Simulation summary

Compound & System & Functional & Remark & Result \\
\hline
zircon-type HfSiO$_4$ & Sb$_{Hf}$, charge 0, spin 1/2, about D2d symmetry, nucleus: Si with 4 O at 1.62 to 1.63 Å, 3.63 Å from the atom with the most spin, mean of 4 alike & r2SCAN on HSE06 geometries & this charge is never the stable one & spin-up minus spin-down electron count in the atom's Voronoi cell 0.005 electrons \\
the reaction Rh(EtCp)(cod)* → Rh(EtCp)* + cod* on Rh(211) precovered with 7.9 NH per nm² & 1.78 nm² cell, cod: 1,5-cyclooctadiene & rev-vdW-DF2 & this method missed its lab check on clean surfaces' barriers; DFT didn't follow the whole path & activation energy from the adsorbed reactant 1.83 eV; transition-state energy relative to the gas-phase reactant 0.86 eV \\